Relaxed structures from a DFT study of interstitial O near the interface of amorphous Al2O3 on amorphous InGaZn4O7

They can include metastable forms and reference structures, such as a clean host or a free molecule. Learned potentials proposed many of the starting structures, and made any amorphous part.

A periodic cell (Al52Ga11In11O156Zn44, charge -2), relaxed in r2SCAN:
274
Lattice="11 0 0 0 11 0 0 0 25.5228" pbc="T T T"
Zn 3.564 4.381 0.057
Zn 0.573 1.328 0.212
O 5.532 3.899 0.165
O 8.554 7.717 0.151
Al 10.67 4.562 0.351
Zn 2.205 6.975 0.425
Zn 5.073 8.609 0.388
Ga 6.646 0.469 0.504
Zn 10.497 7.877 0.47
O 7.003 9.699 0.577
In 7.538 5.758 0.687
O 3.197 8.838 0.792
Zn 8.634 2.27 1.426
O 2.987 5.582 1.436
O 5.997 7.171 1.408
O 4.011 1.843 1.638
O 10.438 1.532 1.815
O 6.894 1.335 2.101
O 7.778 3.925 2.082
O 10.856 4.449 2.133
O 0.889 7.562 2.067
In 7.758 8.399 2.114
In 5.708 3.156 2.292
Zn 4.462 6.483 2.394
O 8.644 6.522 2.511
Zn 1.369 5.646 2.623
Zn 2.373 8.876 2.683
Zn 10.766 10.846 2.747
O 9.582 9.3 2.912
O 1.717 10.695 2.924
Ga 3.102 0.948 3.007
Zn 0.374 2.747 3.183
O 4.914 4.845 3.309
In 9.024 4.786 3.637
Zn 10.563 7.669 3.554
O 3.836 7.888 3.614
O 7.005 9.556 3.637
O 2.231 2.461 3.672
O 4.459 10.939 3.725
Zn 6.377 0.566 3.814
O 5.482 2.437 4.402
Zn 5.27 8.981 4.416
O 1.964 5.489 4.46
Ga 8.711 10 4.569
O 10.347 0.143 4.708
O 10.268 3.345 4.713
In 3.429 3.851 4.739
O 1.041 8.464 4.739
Zn 5.849 5.769 4.766
O 10.003 6.305 4.993
Zn 2.645 7.274 5.11
Zn 1.119 10.415 5.197
O 7.752 0.445 5.287
O 7.644 4.978 5.258
O 6.486 7.393 5.518
Zn 4.445 0.674 5.592
Zn 9.522 1.588 5.84
O 9.003 8.665 5.812
In 0.441 4.801 5.917
Ga 8.247 6.837 5.907
O 2.595 0.347 6.035
O 4.809 4.699 6.033
In 6.512 3.261 6.168
O 5.155 9.843 6.155
O 2.146 3.548 6.462
In 10.88 8.12 6.53
O 3.448 7.817 6.767
Zn 1.612 1.708 6.949
Zn 6.744 10.86 6.885
O 5.509 1.49 7.048
O 8.222 2.401 7.107
Zn 5.504 8.19 7.181
O 0.809 6.487 7.275
O 0.967 9.655 7.332
Zn 3.05 9.715 7.252
O 10.775 1.41 7.456
O 8.794 6.843 7.737
O 0.12 4.155 7.949
Zn 4.797 5.171 7.901
O 6.35 4.062 8.213
Zn 2.498 6.941 8.191
Zn 9.697 2.875 8.368
O 6.847 9.62 8.363
Zn 4.291 1.235 8.541
Ga 1.945 3.881 8.487
O 5.708 6.806 8.503
Zn 0.152 10.88 8.579
O 2.614 2.112 8.73
Zn 7.051 2.355 8.789
Zn 10.324 5.756 8.811
O 3.194 5.209 8.898
Zn 7.391 5.606 8.904
O 3.942 10.33 8.892
In 8.384 8.474 9.153
O 8.899 4.458 9.43
O 9.61 10.104 9.633
O 5.749 1.395 9.921
O 2.408 7.78 9.876
Zn 5.725 10.204 10.001
O 8.65 2.006 10.061
O 1.189 0.066 10.227
O 10.494 7.094 10.203
O 1.538 3.889 10.317
O 7.55 7.061 10.436
Zn 5.499 7.265 10.363
In 2.87 9.701 10.646
Ga 8.597 0.314 10.74
In 2.126 1.894 10.901
Zn 3.3 5.039 11.034
Ga 8.514 3.661 11.116
Ga 1.115 7.277 11.053
O 4.77 8.862 11.225
O 7.237 10.252 11.24
Zn 10.863 10.026 11.328
Ga 5.505 2.446 11.393
O 6.693 3.876 11.351
O 3.872 3.235 11.696
Zn 9.035 6.901 11.697
O 3.442 0.424 11.771
Zn 0.431 4.395 11.773
O 9.615 4.957 11.933
O 4.856 6.104 11.857
O 1.195 8.852 12.024
O 9.703 0.272 12.223
O 1.702 5.897 12.185
O 0.653 2.513 12.334
Zn 6.415 5.312 12.701
O 9.374 8.552 12.674
O 8.481 2.622 12.932
Zn 4.679 7.809 12.919
Zn 7.748 9.555 12.98
O 5.684 1.548 13.109
Ga 10.126 1.811 13.137
Al 4.087 0.6 13.38
O 7.91 6.212 13.644
Zn 0.009 8.609 13.663
Zn 4.204 3.379 13.786
Zn 9.576 5.337 13.89
O 3.017 7.588 13.927
Al 2.001 6.133 14.048
Ga 7.074 2.422 14.108
O 6.264 8.319 14.076
Zn 1.497 2.673 14.203
O 3.182 1.737 14.278
O 6.118 4.058 14.284
O 2.667 4.472 14.276
O 0.236 6.758 14.331
O 4.191 10.058 14.307
O 10.634 3.931 14.45
O 10.991 1.351 14.636
O 7.217 10.587 14.595
O 1.206 9.714 14.799
Al 2.83 9.009 14.929
Al 7.481 7.32 14.969
Al 5.745 9.763 15.205
Al 0.313 0.005 15.619
O 7.757 1.868 15.772
O 8.907 7.844 15.897
Al 8.09 0.159 15.978
Al 5.855 4.751 16.015
O 4.326 5.692 16.015
O 9.678 10.408 16.008
Al 2.994 4.387 16.142
O 1.866 6.044 16.09
Al 0.236 6.718 16.124
O 4.582 3.257 16.159
Al 10.776 3.825 16.153
O 6.762 6.361 16.241
O 1.495 3.246 16.303
O 5.312 0.176 16.536
O 3.137 8.518 16.581
O 10.118 5.47 16.689
O 6.242 8.882 16.677
O 7.389 4.157 16.94
Al 9.669 8.943 16.988
O 0.905 0.502 17.121
Al 4.821 1.793 17.082
O 0.298 8.229 17.084
O 9.836 2.896 17.25
Al 3.427 6.46 17.387
Al 7.949 2.547 17.5
Al 8.506 5.391 17.536
Al 1.602 1.985 17.558
O 7.695 10.957 17.726
Al 6.355 7.441 17.771
Al 1.904 8.693 17.827
Al 6.026 10.226 17.949
O 3.278 1.532 17.95
O 3.062 4.694 17.955
O 6.156 2.329 18.197
O 4.952 6.572 18.439
O 7.715 6.593 18.584
O 2.374 7.215 18.617
O 9.458 9.416 18.693
O 2.208 10.035 18.887
O 1.068 2.92 18.958
O 8.768 1.873 19.067
Al 10.16 3.071 19.104
O 9.108 4.56 19.103
O 5.967 8.815 19.075
Al 8.902 0.115 19.223
O 5.069 0.122 19.327
Al 3.313 0.352 19.273
Al 2.488 4.168 19.506
Al 5.716 3.075 19.711
O 3.921 3.069 20.122
O 6.41 4.673 20.055
O 1.102 5.294 20.067
Al 5.154 5.917 20.06
Al 9.991 8.494 20.077
Al 8.137 5.622 20.153
O 0.714 8.406 20.184
O 10.668 0.245 20.28
Al 1.998 6.96 20.33
O 9.318 6.981 20.463
Al 1.17 10.142 20.451
O 3.54 5.553 20.634
Al 5.026 8.621 20.558
O 7.748 10.789 20.564
Al 6.095 0.316 20.848
O 2.442 0.419 20.826
O 10.482 3.03 20.949
O 3.301 8.312 20.981
O 5.902 2.042 21.142
O 5.839 7.132 21.178
Al 0.53 4.362 21.421
Al 10.726 1.429 21.671
O 9.513 9.174 21.656
O 5.293 9.959 21.657
Al 4.266 2.597 21.854
O 2.147 3.763 22.033
O 8.347 5.539 22.025
O 1.817 6.631 22.143
Al 9.02 7.283 22.191
Al 8.397 10.466 22.236
O 0.94 10.059 22.394
O 9.222 1.113 22.53
Al 3.262 5.315 22.504
Al 2.335 0.308 22.619
O 3.957 1.129 22.796
O 4.699 4.06 22.809
Al 2.967 8.044 22.756
O 1.05 1.617 22.933
O 6.831 0.296 22.998
O 10.758 4.809 22.965
O 7.618 7.936 22.988
Al 5.966 7.197 23.074
O 4.203 6.799 23.154
Al 8.93 4.572 23.344
O 10.427 7.478 23.277
O 7.533 3.36 23.384
Al 10.607 9.291 23.4
Al 5.07 10.524 23.386
O 3.261 9.81 23.482
Al 7.885 1.643 23.551
Al 0.813 6.343 23.672
Al 1.634 3.262 23.77
O 8.956 9.928 23.907
Al 6.027 4.207 23.993
O 2.262 5.075 24.084
O 5.743 8.835 24.096
O 6.542 5.863 24.187
O 1.938 7.839 24.241
Al 7.692 8.859 24.558
O 3.028 2.741 24.739
Al 2.119 9.545 25.017
O 5.058 0.378 25.066
O 0.396 3.152 25.105
O 9.057 4.698 25.127
O 0.293 9.509 25.111
O 8.014 1.456 25.271
O 2.18 0.322 25.411
O 0.32 6.127 25.425
Al 3.637 1.338 25.516

A periodic cell (Al52Ga11In11O156Zn44, charge +2), relaxed in r2SCAN:
274
Lattice="11 0 0 0 11 0 0 0 25.5228" pbc="T T T"
O 2.175 0.304 0.037
Zn 3.544 4.397 0.033
Zn 0.526 1.296 0.137
Al 3.608 1.343 0.056
O 5.492 3.897 0.17
O 8.541 7.76 0.188
Al 10.673 4.577 0.325
Zn 2.235 6.945 0.38
Zn 10.505 7.9 0.404
Zn 5.089 8.63 0.403
Ga 6.628 0.508 0.529
In 7.551 5.826 0.642
O 6.987 9.736 0.625
O 3.21 8.816 0.808
Zn 8.625 2.318 1.415
O 2.981 5.58 1.464
O 6.023 7.19 1.48
O 3.975 1.85 1.718
O 10.423 1.519 1.802
O 6.862 1.393 2.148
O 7.727 3.995 2.052
O 10.84 4.47 2.113
O 0.884 7.584 2.087
In 7.757 8.462 2.148
In 5.662 3.191 2.246
Zn 4.468 6.463 2.379
Zn 1.338 5.684 2.605
O 8.753 6.632 2.59
Zn 2.385 8.835 2.643
Zn 10.772 10.867 2.763
O 9.557 9.364 2.982
Ga 3.088 0.914 3.061
Zn 0.383 2.768 3.061
O 1.72 10.631 3.079
O 4.84 4.806 3.371
Zn 10.478 7.642 3.492
In 8.944 4.812 3.601
O 3.83 7.841 3.667
O 7.003 9.595 3.74
Zn 6.384 0.558 3.829
O 2.167 2.391 3.79
O 4.458 10.915 3.799
Zn 5.236 8.991 4.449
O 5.334 2.372 4.538
O 1.853 5.432 4.501
O 10.221 3.3 4.577
Ga 8.731 10.007 4.644
In 3.327 3.853 4.713
O 10.398 0.106 4.782
Zn 5.667 5.845 4.824
O 0.968 8.345 4.814
O 9.916 6.299 5.084
Zn 2.608 7.231 5.102
O 7.481 5.054 5.165
Zn 1.18 10.306 5.17
O 7.803 0.507 5.406
O 6.36 7.419 5.633
Zn 4.452 0.71 5.65
Zn 9.652 1.596 5.743
In 0.229 4.741 5.837
Ga 8.142 6.846 5.931
O 8.94 8.66 5.889
In 6.402 3.348 6.098
O 4.612 4.696 6.109
O 2.596 0.321 6.158
O 5.097 9.862 6.22
In 10.813 7.955 6.556
O 8.477 2.848 6.721
O 1.814 3.569 6.662
O 3.35 7.74 6.834
Zn 6.747 10.784 6.903
Zn 1.547 1.623 7.027
O 9.293 3.944 7.095
O 5.679 1.518 7.216
Zn 5.421 8.222 7.277
Zn 2.94 9.643 7.335
O 0.893 9.52 7.37
O 0.598 6.186 7.455
O 10.709 1.451 7.572
O 8.714 6.859 7.774
Zn 4.739 5.168 7.978
O 6.384 4.103 8.13
Zn 2.382 6.826 8.219
O 6.739 9.563 8.409
Ga 2.044 3.845 8.511
Zn 4.262 1.162 8.567
O 5.633 6.785 8.555
Zn 0.099 10.789 8.572
Zn 9.968 2.873 8.729
O 2.598 2.109 8.866
Zn 6.819 2.41 8.871
Zn 7.371 5.671 8.879
Zn 10.27 5.761 8.937
O 3.897 10.286 8.928
O 3.172 5.138 9.114
In 8.368 8.493 9.168
O 0.476 4.02 9.456
O 8.833 4.527 9.502
O 9.542 10.138 9.607
O 8.493 2.05 9.912
O 2.363 7.735 9.861
O 5.627 1.369 10.021
Zn 5.693 10.219 10.078
O 1.173 10.966 10.214
O 10.416 7.148 10.288
Zn 5.523 7.282 10.419
O 7.529 7.09 10.457
Ga 8.569 0.381 10.7
In 2.846 9.615 10.691
In 2.125 1.705 10.969
Ga 1.075 7.278 11.06
Ga 8.372 3.651 11.156
Zn 3.456 5.123 11.235
O 6.547 3.892 11.33
O 4.775 8.858 11.258
O 7.238 10.304 11.255
Zn 0.404 4.426 11.422
Zn 10.784 10.002 11.389
Ga 5.341 2.468 11.454
O 3.652 3.2 11.501
O 3.439 0.316 11.839
Zn 8.971 6.958 11.777
O 9.583 4.914 11.886
O 4.931 6.158 11.949
O 9.793 0.5 12.043
O 1.698 5.789 12.044
O 1.186 8.839 12.033
O 0.712 2.673 12.156
O 9.41 8.711 12.617
O 8.4 2.591 12.835
Zn 6.449 5.306 12.781
Zn 4.729 7.857 13.006
Zn 7.724 9.607 13.001
Ga 10.162 1.997 13.111
O 5.591 1.613 13.158
Al 4.072 0.519 13.446
O 7.996 6.259 13.592
Zn 0.01 8.602 13.688
Zn 9.642 5.282 13.836
O 2.994 7.529 13.869
Al 1.976 6.073 14.017
Ga 7.082 2.407 14.122
Zn 1.548 2.672 14.144
Zn 4.283 3.254 14.113
O 6.354 8.352 14.082
O 2.696 4.424 14.21
O 0.176 6.676 14.184
O 3.16 1.653 14.329
O 6.172 4.073 14.325
O 4.217 9.968 14.345
O 0.179 1.196 14.362
O 10.464 3.679 14.378
O 7.206 10.673 14.576
O 1.235 9.612 14.847
Al 7.561 7.329 14.975
Al 2.853 8.9 14.96
Al 5.793 9.783 15.253
Al 0.347 10.984 15.547
O 7.799 1.904 15.753
O 9.071 7.796 15.825
O 1.751 6.001 15.941
O 9.695 10.402 15.942
Al 8.123 0.193 15.97
O 4.304 5.695 16.004
Al 0.117 6.73 16.024
Al 10.722 3.754 16.105
Al 2.899 4.465 16.132
Al 5.872 4.78 16.062
O 1.458 3.252 16.239
O 4.577 3.257 16.158
O 6.761 6.391 16.201
O 5.322 0.164 16.545
O 10.065 5.398 16.541
O 3.175 8.386 16.604
O 6.421 8.92 16.685
O 0.861 0.56 17.049
O 7.377 4.162 16.981
Al 9.709 8.958 16.98
Al 4.819 1.787 17.105
O 0.312 8.186 17.071
O 9.825 2.856 17.255
Al 3.515 6.511 17.424
Al 1.601 2.01 17.533
Al 7.933 2.523 17.537
Al 8.549 5.349 17.554
O 7.73 0.059 17.72
Al 6.415 7.464 17.788
Al 1.897 8.639 17.845
O 3.264 1.531 17.927
O 3.02 4.745 17.916
Al 6.082 10.26 17.98
O 6.144 2.339 18.201
O 5.028 6.536 18.43
O 7.785 6.608 18.542
O 2.417 7.195 18.641
O 9.45 9.441 18.67
O 2.186 10.053 18.816
O 1.078 2.95 18.924
O 8.755 1.922 19.123
Al 10.181 3.074 19.12
O 9.175 4.589 19.102
O 5.948 8.819 19.057
Al 3.315 0.344 19.247
O 5.077 0.136 19.323
Al 8.927 0.158 19.254
Al 2.495 4.194 19.494
Al 5.734 3.1 19.723
O 3.93 3.112 20.093
O 6.452 4.695 20.055
O 1.121 5.3 20.08
Al 5.185 5.931 20.088
O 0.71 8.416 20.132
Al 9.98 8.516 20.069
Al 8.172 5.631 20.158
O 10.658 0.261 20.265
Al 2.005 6.966 20.346
Al 1.164 10.149 20.422
O 9.307 7.009 20.473
O 3.559 5.58 20.638
Al 5.023 8.649 20.57
O 7.737 10.803 20.562
O 2.438 0.419 20.788
Al 6.088 0.347 20.868
O 10.521 3.03 20.956
O 3.291 8.346 20.982
O 5.888 2.071 21.151
O 5.846 7.165 21.188
Al 0.556 4.364 21.433
Al 10.727 1.429 21.683
O 9.513 9.197 21.659
O 5.286 9.984 21.67
Al 4.237 2.633 21.845
O 8.356 5.55 22.032
O 2.176 3.756 22.051
O 1.82 6.647 22.151
Al 9.013 7.3 22.202
Al 8.385 10.484 22.239
O 0.946 10.06 22.358
O 9.219 1.128 22.538
Al 3.276 5.339 22.514
Al 2.344 0.31 22.582
O 3.948 1.149 22.778
O 4.697 4.085 22.816
Al 2.959 8.078 22.76
O 6.822 0.322 23.01
O 1.055 1.6 22.953
O 10.775 4.819 22.972
O 7.619 7.945 23.017
Al 5.962 7.226 23.087
O 4.2 6.836 23.163
Al 8.944 4.574 23.337
O 10.421 7.5 23.293
O 7.536 3.379 23.405
Al 10.603 9.319 23.375
Al 5.06 10.57 23.398
O 3.248 9.849 23.508
Al 7.883 1.66 23.564
Al 0.806 6.361 23.663
Al 1.635 3.254 23.778
O 8.95 9.952 23.914
Al 6.023 4.218 23.997
O 2.269 5.088 24.098
O 5.751 8.872 24.123
O 6.513 5.884 24.218
O 1.931 7.864 24.247
Al 7.682 8.897 24.568
O 3.001 2.728 24.779
Al 2.121 9.561 25.037
O 5.041 0.417 25.099
O 0.372 3.147 25.097
O 9.058 4.735 25.124
O 0.29 9.552 25.095
O 7.995 1.482 25.296
O 0.332 6.147 25.429

A periodic cell (Al52Ga11In11O156Zn44), relaxed in r2SCAN:
274
Lattice="11 0 0 0 11 0 0 0 25.5228" pbc="T T T"
Zn 0.522 1.296 0.128
Al 3.612 1.345 0.05
Zn 3.544 4.396 0.056
O 5.488 3.89 0.179
O 8.543 7.764 0.173
Al 10.67 4.582 0.302
Zn 2.211 6.962 0.387
Zn 10.494 7.905 0.439
Zn 5.077 8.628 0.396
Ga 6.629 0.502 0.525
O 6.984 9.729 0.604
In 7.554 5.822 0.664
O 3.196 8.831 0.799
Zn 8.622 2.292 1.422
O 2.963 5.597 1.453
O 5.999 7.197 1.458
O 3.978 1.837 1.708
O 10.428 1.504 1.775
O 7.732 3.972 2.035
O 6.884 1.362 2.133
O 10.854 4.473 2.074
O 0.863 7.592 2.079
In 7.741 8.46 2.147
In 5.679 3.18 2.297
Zn 4.45 6.486 2.386
O 8.691 6.592 2.53
Zn 1.324 5.686 2.608
Zn 2.367 8.856 2.652
Zn 10.763 10.866 2.777
Zn 0.397 2.768 3.024
O 9.547 9.349 2.968
Ga 3.092 0.925 3.073
O 1.715 10.654 3.053
O 4.802 4.832 3.357
Zn 10.483 7.66 3.523
In 8.944 4.8 3.589
O 3.806 7.871 3.654
O 6.987 9.6 3.719
O 2.182 2.417 3.772
O 4.455 10.959 3.837
Zn 6.392 0.602 3.87
O 5.512 2.436 4.419
O 10.222 3.289 4.49
O 1.825 5.443 4.495
Zn 5.239 8.991 4.468
Ga 8.705 10.011 4.648
In 3.298 3.885 4.731
O 10.373 0.105 4.77
Zn 5.673 5.813 4.814
O 0.959 8.362 4.814
O 9.92 6.313 5.019
Zn 2.591 7.235 5.096
O 7.496 5.064 5.152
Zn 1.133 10.304 5.219
O 7.774 0.473 5.437
O 6.356 7.407 5.594
Zn 4.42 0.642 5.698
Zn 9.658 1.605 5.755
In 0.177 4.702 5.833
Ga 8.14 6.837 5.904
O 8.945 8.642 5.857
In 6.463 3.315 6.099
O 4.628 4.665 6.094
O 2.552 0.308 6.164
O 5.061 9.806 6.247
O 1.824 3.567 6.649
In 10.806 7.934 6.567
O 8.532 2.877 6.71
O 3.312 7.7 6.827
Zn 6.709 10.769 6.93
O 9.435 4.028 7.031
O 5.591 1.504 7.125
Zn 1.546 1.624 7.06
Zn 5.416 8.16 7.264
Zn 2.962 9.616 7.336
O 0.575 6.163 7.447
O 0.871 9.509 7.377
O 10.715 1.444 7.596
O 8.71 6.863 7.75
Zn 4.722 5.151 7.964
O 6.353 4.079 8.108
Zn 2.347 6.809 8.216
O 6.777 9.581 8.438
Ga 2.017 3.851 8.503
Zn 4.274 1.182 8.56
O 5.628 6.755 8.565
Zn 0.093 10.787 8.59
Zn 9.902 2.904 8.683
O 2.605 2.128 8.875
Zn 6.888 2.49 8.941
Zn 7.359 5.659 8.859
Zn 10.214 5.71 8.919
O 3.893 10.307 8.925
O 3.159 5.13 9.116
In 8.385 8.484 9.162
O 0.463 4.013 9.464
O 8.77 4.5 9.515
O 9.552 10.126 9.657
O 2.363 7.735 9.85
O 5.644 1.404 9.99
O 8.52 2.036 9.962
Zn 5.709 10.218 10.074
O 10.422 7.138 10.244
O 1.185 10.972 10.222
Zn 5.539 7.288 10.418
O 7.534 7.11 10.468
Ga 8.573 0.374 10.746
In 2.854 9.619 10.677
In 2.13 1.71 10.964
Ga 1.068 7.275 11.039
Ga 8.407 3.696 11.174
Zn 3.462 5.127 11.216
O 4.765 8.852 11.259
O 7.2 10.371 11.324
O 6.565 3.879 11.359
Zn 0.41 4.43 11.419
Zn 10.798 10.001 11.394
Ga 5.354 2.463 11.451
O 3.666 3.203 11.534
O 3.454 0.327 11.836
Zn 8.99 6.941 11.761
O 9.62 4.949 11.922
O 4.933 6.147 11.953
O 1.19 8.822 12.032
O 9.797 0.475 12.098
O 1.708 5.798 12.051
O 0.722 2.676 12.167
O 9.403 8.667 12.648
Zn 6.455 5.312 12.781
O 8.428 2.618 12.861
Zn 4.728 7.854 12.988
Zn 7.735 9.591 13.005
Ga 10.176 1.991 13.12
O 5.604 1.616 13.165
Al 4.08 0.53 13.441
O 7.983 6.237 13.627
Zn 0.017 8.591 13.683
Zn 9.656 5.298 13.852
O 3.006 7.536 13.883
Al 1.997 6.08 14.02
Ga 7.094 2.419 14.118
Zn 1.551 2.687 14.148
Zn 4.285 3.265 14.079
O 6.335 8.338 14.101
O 2.701 4.432 14.231
O 0.212 6.676 14.234
O 3.167 1.663 14.327
O 6.172 4.072 14.333
O 4.216 9.984 14.346
O 0.188 1.221 14.392
O 10.488 3.702 14.405
O 7.209 10.65 14.595
O 1.235 9.618 14.841
Al 7.555 7.324 14.979
Al 2.854 8.916 14.954
Al 5.787 9.773 15.251
Al 0.36 10.993 15.553
O 7.796 1.898 15.759
O 9.035 7.819 15.851
Al 8.127 0.189 15.971
O 4.329 5.696 16.008
O 1.812 6.017 15.993
O 9.705 10.417 15.955
Al 10.736 3.762 16.12
Al 2.939 4.444 16.147
Al 5.88 4.781 16.057
Al 0.176 6.716 16.062
O 4.574 3.253 16.155
O 6.799 6.381 16.235
O 1.472 3.257 16.261
O 5.318 0.167 16.551
O 10.09 5.415 16.584
O 3.179 8.415 16.601
O 6.37 8.911 16.698
O 7.382 4.157 16.98
Al 9.718 8.965 16.974
O 0.891 0.537 17.058
Al 4.817 1.787 17.101
O 0.321 8.195 17.077
O 9.831 2.855 17.257
Al 3.494 6.497 17.407
Al 1.6 1.998 17.534
Al 7.941 2.53 17.531
Al 8.528 5.377 17.538
O 7.728 0.037 17.721
Al 6.404 7.465 17.796
Al 1.912 8.657 17.839
O 3.269 1.537 17.94
O 3.05 4.728 17.934
Al 6.072 10.257 17.978
O 6.145 2.336 18.2
O 5.008 6.561 18.437
O 7.767 6.61 18.57
O 2.406 7.198 18.632
O 9.461 9.438 18.671
O 2.205 10.044 18.843
O 1.075 2.938 18.931
O 8.757 1.913 19.116
Al 10.176 3.077 19.112
O 9.157 4.586 19.093
O 5.967 8.827 19.076
Al 8.925 0.15 19.245
O 5.077 0.138 19.33
Al 3.317 0.35 19.257
Al 2.491 4.184 19.49
Al 5.725 3.096 19.717
O 6.437 4.691 20.049
O 3.926 3.101 20.107
O 1.117 5.298 20.072
Al 5.174 5.93 20.08
O 0.714 8.415 20.148
Al 9.987 8.509 20.066
Al 8.166 5.631 20.151
O 10.662 0.261 20.265
Al 2.008 6.963 20.338
Al 1.169 10.148 20.427
O 9.328 6.995 20.471
O 3.554 5.575 20.641
Al 5.027 8.643 20.57
O 7.74 10.804 20.558
O 2.437 0.424 20.799
Al 6.091 0.343 20.87
O 10.51 3.035 20.952
O 3.296 8.337 20.98
O 5.896 2.07 21.148
O 5.842 7.157 21.189
Al 0.547 4.371 21.428
O 9.505 9.194 21.647
Al 10.728 1.434 21.675
O 5.285 9.981 21.667
Al 4.252 2.627 21.849
O 2.162 3.763 22.047
O 8.336 5.556 22.022
O 1.819 6.645 22.145
Al 9.011 7.302 22.193
Al 8.389 10.486 22.232
O 0.941 10.065 22.364
O 9.218 1.131 22.529
Al 3.269 5.334 22.514
Al 2.341 0.312 22.591
O 3.95 1.148 22.779
O 4.695 4.08 22.82
Al 2.962 8.071 22.756
O 1.054 1.606 22.944
O 6.821 0.322 22.995
O 10.756 4.836 22.957
O 7.616 7.945 23.01
Al 5.961 7.218 23.087
O 4.198 6.827 23.162
Al 8.926 4.585 23.331
O 10.42 7.504 23.276
O 7.525 3.379 23.397
Al 10.602 9.316 23.381
Al 5.059 10.561 23.395
O 3.25 9.841 23.494
Al 7.879 1.662 23.555
Al 0.801 6.366 23.656
Al 1.64 3.258 23.775
O 8.948 9.952 23.903
Al 6.015 4.216 24.014
O 2.262 5.088 24.094
O 5.743 8.866 24.11
O 6.515 5.881 24.218
O 1.929 7.865 24.236
Al 7.682 8.894 24.564
O 3.006 2.736 24.776
Al 2.116 9.562 25.024
O 5.042 0.412 25.087
O 0.365 3.149 25.073
O 9.052 4.741 25.109
O 0.286 9.547 25.094
O 7.996 1.474 25.279
O 0.321 6.158 25.412
O 2.173 0.314 25.499
